crystal  system  functional  remark  initial-state O 1s binding-energy shift (relative to its element's mean in the defect-free film) [eV]  initial-state O 1s binding-energy shift (relative to the same atom without the defect) [eV]
amorphous InGaZnO4 of low density (5.24 g/cm³)  O atom (bonded to 1 In, 1 Ga and 1 Zn; 3.02 Å from the defect) at interstitial H (charge +1; as a hydroxyl; nearest metals In at 2.6 Å, In at 2.7 Å, Ga at 3.0 Å, Ga at 3.1 Å and Zn at 3.1 Å)  r²SCAN  not checked against measurements; a learned potential made the glass; without the cell's charged background, about 0.2 eV higher per unit of positive charge; with the core hole its sign may differ  0.15  0.20